{"formula": "rhombohedral Li2TaNbO6", "sg": "R3", "case": "shear strain of +0.75% between the [11-20] and [0001] directions", "xc": "PBE", "mean electron mass [m_e]": 1.31}
{"formula": "orthorhombic MgCdZn2O4", "sg": "Imm2", "xc": "PBE+D3", "remark": "doubtful: the gap is so narrow that the bands may be inverted", "mean electron mass [m_e]": 0.18}